[HISS] near-interface V_As–S defect at Al₂O₃ on the cation-terminated In₀.₅Ga₀.₅As(001) surface, 2.0 Å into the In0.5Ga0.5As from interface 1, the upper cation-terminated (001) face of In0.5Ga0.5As against Al2O3 (remark: one site in one model; one charge is only metastable; the same calculation in HSE06 missed its lab check): ε(+1/0) − E_VBM, In₀.₅Ga₀.₅As = 1.70 eV, ε(+1/-1) − E_VBM, In₀.₅Ga₀.₅As = 1.61 eV, ε(0/-1) − E_VBM, In₀.₅Ga₀.₅As = 1.51 eV
[HISS] V_Ga near the interface of pseudomorphic In₀.₅Ga₀.₅As on InP(001), 8.1 Å into the In0.5Ga0.5As from interface 1, at a site bonded to 4 As (remark: one site in one model; one charge is only metastable; the defect moves or rebonds away from this site; not converged with the cell's size; the same calculation in HSE06 missed its lab check): ε(+3/+1) − E_VBM, In₀.₅Ga₀.₅As = -0.02 eV, ε(+2/+1) − E_VBM, In₀.₅Ga₀.₅As = -0.41 eV, ε(+1/0) − E_VBM, In₀.₅Ga₀.₅As = 1.15 eV